DFT results

RuPt (space group P4/nmm) / r2SCAN / density 17.09 g/cm³ / energy above competing phases -10 meV/atom / cohesive energy 6.03 eV/atom / states at Fermi level 0.84 per eV per atom
chalcopyrite BeSnAs2 / r2SCAN / formation energy -0.3 eV per atom
zinc-blende ZnS (space group F-43m), temperature: 300 / r2SCAN / lattice thermal conductivity along c at 300 K by the Boltzmann equation in r2SCAN 35.91 W/(m K); vs experiment: thermal conductivity = 0.26 W/(cm K) (zincblende, 300 K)
SrCa(O2)2 (space group C2/m) / HSE06, on the structure from r²SCAN, of the electrons alone, at long wavelengths / birefringence in HSE06 0.090 / refractive index in HSE06 1.737
Li2BeSiS4 (space group P-42c) / HSE06 / calculated least direct gap 3.66 eV / density 2.13 g/cm³ / energy above competing phases 49 meV/atom
AgAuZn2 (space group Fm-3m), start: PBEsol / G0W0@PBEsol / lifetime of electrons at 2 eV by G0W0 from PBEsol 23.0 fs / inelastic mean free path of electrons at 2 eV by G0W0 from PBEsol 23.0 nm / lifetime of holes at 2 eV by G0W0 from PBEsol 13.9 fs / inelastic mean free path of holes at 2 eV by G0W0 from PBEsol 13.9 nm / inelastic mean free path of electrons at 5 eV by G0W0 from PBEsol 5.2 nm
Mn2OsN (space group P-6m2) / OFR2 / formation energy -0.3 eV per atom
B4O3N2 (space group P1) / r²SCAN+rVV10 / bulk modulus 93 GPa
Fe3Co3Ga2 (space group Pmmm) / r2SCAN / magnetic moment 1.5 μB per atom
PoTe (space group Fm-3m) / G0W0@r²SCAN / lifetime of electrons at 2 eV by G0W0 5.1 fs / inelastic mean free path of electrons at 2 eV by G0W0 6.2 nm / inelastic mean free path of electrons at 5 eV by G0W0 6.2 nm / lifetime of holes at 2 eV by G0W0 6.1 fs / inelastic mean free path of holes at 2 eV by G0W0 6.5 nm
CdNiPtO4 (space group P4122), temperature: 300, grain: 50, mass of: Pt, mass: 58.7 / Boltzmann equation in r²SCAN+U, with Pt's mass set to 58.7 (remark: without scattering by spins) / mean lattice thermal conductivity at 300 K by the Boltzmann equation in r2SCAN+U, with one element's mass changed 12.40 W/(m K) / lattice thermal conductivity in its best direction at 300 K by the Boltzmann equation in r2SCAN+U, with one element's mass changed 13.56 W/(m K) / lattice thermal conductivity in its worst direction at 300 K by the Boltzmann equation in r2SCAN+U, with one element's mass changed 11.81 W/(m K) / ratio of the best direction's lattice thermal conductivity to the worst's at 300 K by the Boltzmann equation in r2SCAN+U, with one element's mass changed 1.15 / mean lattice thermal conductivity with one isotope of each element at 300 K by the Boltzmann equation in r2SCAN+U, with one element's mass changed 12.62 W/(m K) / lattice thermal conductivity along a at 300 K by the Boltzmann equation in r2SCAN+U, with one element's mass changed 11.81 W/(m K)
CuTaMoO6 (space group P21) / r2SCAN / calculated band gap 0.6 eV
Zn4In2As3I5 (space group Amm2) / r2SCAN / electronic permittivity by r2SCAN 6.43
scandium monosilicide (space group I41/amd), spin-orbit: if heavy / phonons alone in r²SCAN, at 300 K / phonon-limited resistivity at 300 K 37.75 μΩ cm / mean free path of electrons at 300 K in r2SCAN, with any correction for spin-orbit coupling 5.6 nm; vs experiment: ScSi (Cmcm): resistivity = 30 μΩ cm (293 K)
K2RuSnH6 (space group Fm-3m) / HSE06 / calculated least direct gap 1.20 eV
Ba5AgV3O12 (space group P63/m) / r²SCAN+U / formation energy -2.8 eV per atom